DFT results

The (10-11) surface of Sc3Zr2N4 (space group R-3m) (8.3 Å film) was studied in GGA-PBEsol, where its density of states within about 0.2 eV of the Fermi level equals 0.622 states/eV per atom.
The (11-20) surface of ZrPdAg (space group P63/mmc) (9.4 Å film) was studied in r²SCAN, where its density of states within about 0.2 eV of the Fermi level equals 0.861 states/eV per atom.
Within HSE, rhombohedral Ba₂NiZn(112̄0) surface (space group R3m, no. 160) (4.3 Å thick) is found to have a density of states within about 0.2 eV of the Fermi level of 0.434 states/eV per atom.
Within GGA-PBEsol, tetragonal CaRh₂Ge₂(100) surface (space group P4/nmm, no. 129) (8.4 Å thick) is found to have a density of states within about 0.2 eV of the Fermi level of 0.427 states/eV per atom.
Within GGA-PBEsol, orthorhombic Ba₆Mg₂In (space group Fmmm, no. 69) is found to have a density of states within about 0.2 eV of the Fermi level of 1.034 states/eV per atom, a shear modulus (Hill average) of 9.26 GPa, a Young's modulus (Hill average) of 22.75 GPa, a Poisson's ratio (Hill average) of 0.228, a longitudinal speed of sound in a polycrystal of 2.560 km/s and a transverse speed of sound in a polycrystal of 1.520 km/s.
trigonal HfTi₃Bi₂P₂(112̄0) surface (space group P3m1, no. 156) (5.5 Å thick) was studied in BEEF-vdW (remark: doubtful), where its density of states within about 0.2 eV of the Fermi level equals 0.426 states/eV per atom.
Within GGA-PBEsol, cubic TiNb₂Mo (space group Fm3̄m, no. 225) is found to have a density of states within about 0.2 eV of the Fermi level of 1.452 states/eV per atom and a mean Fermi velocity of 4.568 10⁵ m/s.
tetragonal RhIn₄(001) surface (space group P4/mmm, no. 123) (6.0 Å thick) was studied in HSE, where its density of states within about 0.2 eV of the Fermi level equals 0.765 states/eV per atom.
Within HSE, a (101̄0)-oriented film of Hf₂Co₃Ge (around 9 Å in thickness, indices relative to the ordered structure's axes, outermost Co exchanged for Ni) is found to have a density of states within about 0.2 eV of the Fermi level of 0.605 states/eV per atom.
B20 NiSi was studied in GGA-PBEsol, where its density of states within about 0.2 eV of the Fermi level equals 0.332 states/eV per atom.
The (001) surface of Sc5Sb4Te (space group I4/m) (8.7 Å film) was studied in r²SCAN, where its density of states within about 0.2 eV of the Fermi level equals 0.298 states/eV per atom.
A (101)-oriented film of Sc₃Ru₂Pt (approx. thickness: 12 Å, orientation: {310} (parent cubic basis), substitution: Rh for outermost Ru) was studied in HSE (remark: doubtful), where its density of states within about 0.2 eV of the Fermi level equals 0.362 states/eV per atom.